Computed values

We ran harmonic transition-state theory on optB88-vdW//rev-vdW-DF2 on the conversion of adsorbed CHCHCH and adsorbed oxygen into adsorbed CHCHC and adsorbed OH on Rh(100) (remark: the same calculation in rev-vdW-DF2 missed its lab check on barriers) and found that its log10(kf/s⁻¹) at 200 °C, per site at unit coverages is 4.6, its log10(kf/s⁻¹) at 300 °C, per site at unit coverages is 6.0, its log10(kf/s⁻¹) at 400 °C, per site at unit coverages is 6.9 and its base-10 logarithm of the per-site reverse rate constant in s⁻¹ at 300 °C and unit coverages is 8.6.
We ran HSE06 on r2SCAN geometries on an O atom (bonded to 3 Ga; 2.74 Å from the defect) at interstitial H (charge -1; as a hydroxyl; nearest metals Ga at 2.5 Å, Ga at 2.6 Å, In at 2.8 Å, Ga at 2.8 Å and Ga at 3.6 Å) in amorphous In-Ga-Zn oxide (In:Ga:Zn = 1:4:1) (remark: such values missed their lab check; a learned potential made the glass; metals trap two of the electrons, and in HSE06 such forms are almost never as stable as charge +1) and found that its ¹⁷O quadrupole coupling constant (C_Q) is 5.28 MHz.
When the gas-phase formation of Ti(CH3)(OOH)Cl2 and HCl from Ti(CH3)Cl3 and H2O2 by protonolysis is calculated with PBE0-D3(BJ)//ωB97X-D3(BJ) (remark: the same calculation in ωB97M-V missed its lab check on transition metals' reaction enthalpies), the heat of reaction ΔH at 298 K is 3.6 kJ/mol.
We ran DD-PBE0 on HSE06 geometries on Rh on Al's site in α-Al2O3 (space group R-3c) (charge -2, spin 1, about C3 symmetry, nucleus: Rh with 6 O at 2.13 to 2.27 Å, part of the defect and with the most spin) (remark: transition-metal guests' couplings missed their lab check; the orbital term is left out, and may be large) and found that its ¹⁰³Rh isotropic hyperfine parameter a is 75.8 MHz and its anisotropic ¹⁰³Rh hyperfine constant b (A∥ = a + 2b) is 1.47 MHz.
When the zirconium–sulfur complex (ZrAl–SN) in wurtzite aluminum nitride (space group P63mc, hexagonal) (charge +1, spin 1/2, about Cs symmetry, nucleus: Al with 4 N at 1.86 to 1.90 Å, 3.23 Å from the atom with the most spin, mean of 2 alike) is calculated with r2SCAN on HSE06 geometries, the net spin within the atom's Voronoi cell is 0.005 electrons.
When the ligand transfer F* + SiHCl(CH3)2 → H* + SiFCl(CH3)2, which hands H to a top Zr atom (originally bonded to 5 F and 3 O) on fluorinated m-ZrO2(-111) with 18.0 F/nm² (cell area 1.33 nm²) is calculated with HSE06-D3(BJ)//r2SCAN+rVV10 (remark: not checked against measurements; the product has a lower form; the starting site has a lower form; the surface is metastable, as it has a lower form), the E_rxn, isolated reactants to isolated products is 0.72 eV and the desorption energy of the product molecule is 0.72 eV.
When the hydrogen–magnesium complex (H_i–Mg_C) in diamond (carbon) (charge +1, spin 1, about C3v symmetry, nucleus: C with 3 C at 1.47 to 1.53 Å and 1 Mg at 1.83 Å, with the most spin, mean of 3 alike) is calculated with r2SCAN on HSE06 geometries, the net spin within the atom's Voronoi cell is 0.380 electrons.
When the tungsten–scandium complex (WHf–ScHf) in m-hafnium oxide (q = +2, S = 1/2, approximately C1 symmetry) is calculated with HSE06, the spin population summed over all Hf atoms is -0.03 electrons, the spin population summed over all O atoms is 1.04 electrons, the spin population summed over all Sc atoms is -0.01 electrons and the spin population summed over all W atoms is 0.00 electrons.
When a single W adatom on Ga-substituted Ta(110) (Ga in 1/4 of the top layer) is calculated with r2SCAN+rVV10 (remark: the added element's arrangement is assumed), the d_min(adatom–Ta) at the lowest-energy adsorption site is 2.48 Å, the vertical adatom height in the most favourable adsorption site, referenced to the clean surface's outermost atom is 1.38 Å, the Bader charge at the preferred adsorption site is -0.59 e and the magnitude of the Hirshfeld atomic spin population N↑ − N↓ of the adatom at the minimum-energy site is 0.00 μ_B.
When an O atom (bonded to 3 Ga; 3.45 Å from the defect) at an O vacancy (charge 0; the missing O was bonded to 1 In and 2 Ga; nearest metals Ga at 1.5 Å, Ga at 1.7 Å, In at 2.3 Å, In at 3.5 Å and In at 3.6 Å) in amorphous indium gallium oxide with an atomic In:Ga ratio of 1:1 is calculated with r2SCAN (remark: such values missed their lab check; a learned potential made the glass), the ¹⁷O quadrupole coupling constant (C_Q) is 3.15 MHz and the asymmetry parameter of the nuclear quadrupole interaction is 0.84.
We ran rev-vdW-DF2 on the band of the antisymmetric C-H stretch of CH3 bonded to C (2 modes per cell) at the reacting site after the step O-MoCl4* + AlEt3 → O-MoEtCl3* + AlEt2Cl (earlier: MoCl5 binds at O-H and loses Cl as HCl) on α-cristobalite SiO2(101) surface with 4.9 single silanol groups per nm² (simulation cell of 1.6 nm²) (remark: such values missed their lab check in r2SCAN+rVV10; the product may have lower forms) and found that its intensity-weighted band centre (harmonic) is 2996 cm^-1.
When Zn2SnO4 (P4122) with Ta on 25% of the Sn sites (3.1×10²¹ cm⁻³) (periodic array of neutral dopants, at the undoped r2SCAN lattice, no spin-orbit coupling) is calculated with LAK on r2SCAN geometries (remark: not checked against measurements), the band centre of the second-lowest Ta d impurity band in the conduction band above the VBM is 4.72 eV, the second-lowest Ta d resonant band minimum in the conduction band relative to the VBM is 4.26 eV, the second-lowest Ta d CB-level top, E − E_VBM is 5.10 eV, the electron filling of the second-lowest Ta d-derived level in the conduction band is 0.0 % and the Ta site projection of the second Ta d-derived level from the bottom of those in the conduction band is 67 %.
We ran LC-ωPBE-D3(BJ)/SMD//B3LYP-D4 on the aqueous oxidation of the Si-Si bond of Si(OH)F-Si on an edge of a ten-atom cage cut from silicon and capped with H, as on a (100) face (a cluster model of silicon) by H2O2 with NH3 (3 further explicit waters, etchant at 1 mol/L, its parts already together, multistep oxidation) (remark: this method missed its lab check) and found that its reactant-complex free energy at 25 °C, referenced to the free reactants is 7.0 kJ/mol, its Gibbs energy of activation for TS1 measured from the separated reactants (Si-O formation and H transfer, 25 °C) is 39.0 kJ/mol, its ΔG(INT) vs. separated reactants (adduct, 25 °C) is 3.7 kJ/mol, its free energy of the second transition state (Si–O bond forming, Si–Si and O–O bonds breaking, hydrogen transfer) with respect to the isolated reactants at 25 °C is 38.9 kJ/mol and its free energy of the product complex with respect to the isolated reactants at 25 °C is -508.2 kJ/mol.
When the etch step (*N)2(*NH)Si(NH2) + HF(g) + NH3(g) → (*N)(*NH)SiF(NH2) + *NH + NH3(g) (HF breaking the Si-N back bond (to *N), with NH3 as the proton's relay) on amorphous Si3N4 surface terminated with 4.3 NH2 and 4.3 NH per nm² (Si site, reactant r(Si-N) = 1.71, 1.71, 1.81, 1.85 Å, rupture of the 1.81 Å bond, A_cell = 1.16 nm²) is calculated with r2SCAN+rVV10 (remark: its edge-sharing tetrahedra may be unusually reactive; one patch of a glass that a learned potential made; one site of one small amorphous model; the surface is metastable, as it has a lower form), the ΔZPE of reaction (isolated reactants to isolated products) is 0.16 eV.
We ran G0W0@ωB97X-D3(BJ)//ωB97X-D3(BJ) on gaseous GeF(NH2) (name: amidofluorogermanium) and found that its electron binding energy of occupied level 1, numbered downward from the highest with degenerate levels taken together is 10.4 eV, its electron binding energy of occupied level 2, numbered downward from the highest with degenerate levels taken together is 10.6 eV, its electron binding energy of occupied level 3, numbered downward from the highest with degenerate levels taken together is 14.0 eV, its electron binding energy of occupied level 4, numbered downward from the highest with degenerate levels taken together is 14.9 eV, its electron binding energy of occupied level 5, numbered downward from the highest with degenerate levels taken together is 17.1 eV and its electron binding energy of occupied level 6, numbered downward from the highest with degenerate levels taken together is 17.9 eV.
We ran r2SCAN with HSE06 band edges on substitutional niobium on the calcium site (NbCa) in calcium fluoride (space group Fm-3m, cubic) (using elemental reference phases for the atomic chemical potentials) (remark: not checked against measurements) and found that its defect formation energy with EF halfway between the VBM and CBM is 3.63 eV and its defect charge state q (EF at midgap) is 1 e.
We ran LAK on r2SCAN geometries on an O atom (bonded to 4 In; 3.23 Å from the defect) at interstitial H (charge -1; as a hydroxyl; nearest metals Zn at 2.5 Å, In at 2.6 Å, In at 2.8 Å, Zn at 2.8 Å and In at 3.5 Å) in amorphous indium zinc oxide with an atomic In:Zn ratio of 1:1 (remark: such values missed their lab check; a learned potential made the glass; it may ionize in a larger cell; metals trap two of the electrons, and in HSE06 such forms are almost never as stable as charge +1; includes a lasting rearrangement of the glass) and found that its ¹⁷O quadrupole coupling constant (C_Q) is 2.65 MHz.
When a Ga atom (bonded to 5 O; 2.46 Å from the defect) at interstitial H (charge -1; as H on metal; nearest metals Ga at 1.7 Å, In at 2.1 Å, Ga at 2.5 Å, Ga at 3.1 Å and Ga at 3.4 Å) in amorphous indium gallium oxide with an atomic In:Ga ratio of 1:2 is calculated with r2SCAN (remark: such values missed their lab check; a learned potential made the glass; usually not the lowest form at this charge), the ⁷¹Ga quadrupole coupling constant (C_Q) is 22.5 MHz and the asymmetry parameter of the nuclear quadrupole interaction is 0.88.
We ran r2SCAN on a Ga atom (bonded to 4 O; 3.74 Å from the defect) at an O vacancy (charge 0; the missing O was bonded to 3 In; nearest metals In at 1.7 Å, In at 2.0 Å, In at 2.3 Å, Ga at 3.0 Å and Ga at 3.5 Å) in a-In–Ga–Zn–O with cation ratio In:Ga:Zn = 3:2:1 (remark: such values missed their lab check; a learned potential made the glass) and found that its ⁷¹Ga quadrupole coupling constant (C_Q) is -16.7 MHz and its asymmetry parameter of the nuclear quadrupole interaction is 0.89.
When adsorbed CH3CO → adsorbed CH3C + adsorbed O on η2-CuAl(001) with Al/Cu termination, lattice axes labelled so that b < c < a is calculated with RPBE//rev-vdW-DF2 (remark: not checked against measurements), the ΔE_rxn (species adsorbed separately) is -0.27 eV.
We ran LAK on r2SCAN geometries on an O atom (bonded to 3 Ga at 1.81 to 1.99 Å) in amorphous Ga2O3 (a-Ga2O3) (no defects, quench #7) (remark: such values missed their lab check; a learned potential made the glass) and found that its ¹⁷O quadrupole coupling constant (C_Q) is 4.32 MHz.
We ran r2SCAN on indium oxide (space group Ia-3, cubic) (bixbyite, sheared along [11-1] on (011) planes, other stresses held at zero) and found that its change in volume when sheared to 1.4% strain is 0.0 %, its change in volume when sheared to 3.5% strain is 0.0 %, its change in volume when sheared to 7% strain is -0.1 %, its change in volume when sheared to 10.5% strain is -0.2 %, its change in volume when sheared to 14% strain is -0.3 % and its change in volume when sheared to 17.5% strain is -0.4 %.
When a near-interface O vacancy with 2 N substituted for 2 O beside it, for amorphous Al2O3 on amorphous InGaZnO4 (at a depth of 2.4 Å in amorphous InGaZnO4 from interface 1) is calculated with HSE06 (remark: one site in one model; involves a charge at which two N have bonded as N2 or its anion), the total spin magnetisation in charge state +6 is 0.00 μ_B.
We ran r2SCAN on PBEsol geometries on randomly distributed substitutional Mg on Al sites in scandium trialuminide (space group Pm-3m, cubic) (c = 2.9/100 per lattice site, or 4% relative to Al sites only) and found that its g(EF), electronic density of states per atom at the Fermi level is 0.30 states/(eV atom).